DFT results

Task: estimate the DFT-PBEsol result for SiSn in #186.
Answer: computed VBM–CBM gap 0.29 eV

Task: estimate the DFT-PBEsol result for Cu2MnS2Se2Ti in #42 (remark: not the ground state).
Answer: computed VBM–CBM gap 0.34 eV

Task: estimate the GW (G₀W₀@r2SCAN) result for cristobalite-type AsBO4 ((110) in-plane biaxial strain of -1.2%).
Answer: computed VBM–CBM gap 8.00 eV

Q: What does hybrid DFT (HSE06) give for K2MgSiS4 in I-42m?
A: The computed VBM–CBM gap is 4.73 eV.

Task: estimate the AM05 result for VZnZr2 in #123 (in the unit cell of Ti2VZn).
Answer: computed VBM–CBM gap 0.00 eV

Task: estimate the hybrid DFT (HSE06) result for AlCV2 in #166 (in the unit cell of Ti2AlC).
Answer: computed VBM–CBM gap 0.00 eV
When unstrained AlCV2 (MAX phase) is measured, the band gap is 0 eV (metallic, no gap).

Task: estimate the DFT (LDA) result for BaSrAg2As2 in P-3m1 (on the lattice of BaSrAg2P2).
Answer: computed VBM–CBM gap 0.00 eV

Q: What does r2SCAN0 give for CF2In2 in #164?
A: The computed VBM–CBM gap is 1.51 eV.

Q: What does hybrid DFT (HSE06) give for AuBiO6Sr2 in #12 ((010) in-plane biaxial strain of -0.8%)?
A: The computed VBM–CBM gap is 2.97 eV.

Task: estimate the BLYP result for Se2Zr in #11 (in the unit cell of ZrS2).
Answer: computed VBM–CBM gap 0.49 eV
As measured, unstrained Se2Zr (phase not stated) has a band gap of 1.2 eV (single crystal, 298 K, indirect, E perpendicular to c, optical transmission).

Task: estimate the MS2 result for GaO3Si in #162.
Answer: computed VBM–CBM gap 4.30 eV

Q: What does hybrid DFT (HSE06) give for MgO3Sn in #12?
A: The computed VBM–CBM gap is 3.88 eV.
In the lab, MgO3Sn (phase not stated) shows an optical gap of 3.38 eV (film, direct allowed, spray-deposited from 1:1 Mg:Sn solution, annealed at 500 C, Tauc plot).

Q: What does hybrid DFT (HSE06) give for Ca2Cl2SiSr in #71 (in the unit cell of SrPb2SiCl2)?
A: The computed VBM–CBM gap is 0.31 eV.

Task: estimate the B1WC result for tetragonal HfO2 (+3% (110) biaxial strain, out-of-plane dimension fixed).
Answer: computed VBM–CBM gap 6.05 eV
As measured, unstrained HfO2 (phase not stated) has a band gap of 5.8 eV (approximate).

Task: estimate the RS-DDH result for zinc-blende AlAs in F-43m (+3% uniaxial strain along [110]).
Answer: computed VBM–CBM gap 1.91 eV
In the lab, unstrained AlAs (F-43m) shows a band gap of 2.16 eV (approximate).

Task: estimate the LAK result for CdPSb in #5 (+0.5% [100] uniaxial strain).
Answer: computed VBM–CBM gap 0.71 eV

Q: What does hybrid DFT (HSE06) give for Na4H2O2BrCl in Pm (-2% uniaxial strain along [010])?
A: The computed VBM–CBM gap is 4.76 eV.

Task: estimate the r2SCAN+D3(BJ) result for TaZr2S5Se in P3m1 (on the lattice of TaMo2S5Se).
Answer: computed VBM–CBM gap 0.00 eV

Task: estimate the hybrid DFT (HSE06) result for Ga2InN4Y in #82 ((001) in-plane biaxial strain of -3.6%).
Answer: computed VBM–CBM gap 2.61 eV

Task: estimate the hybrid DFT (HSE06) result for R-phase BiFeO3 ((0001) in-plane biaxial strain of -1%).
Answer: computed VBM–CBM gap 3.53 eV

Q: What does LC-ωPBE give for CuNa2O2Rb in #139 (in the unit cell of CsNa2CuO2)?
A: The computed VBM–CBM gap is 8.47 eV.

Q: What does HISS give for CoRu5W2 in #139?
A: The computed VBM–CBM gap is 0.00 eV.

Q: What does hybrid DFT (HSE06) give for CdPbF6 in R-3 (remark: doubtful: it relaxed to a cell whose proportions differ from the given one's by over 8%)?
A: The computed VBM–CBM gap is 4.26 eV.

Task: estimate the hybrid DFT (HSE06) result for Hg4MgSeTe4 in #44 (at a pressure of 4 GPa).
Answer: computed VBM–CBM gap 0.56 eV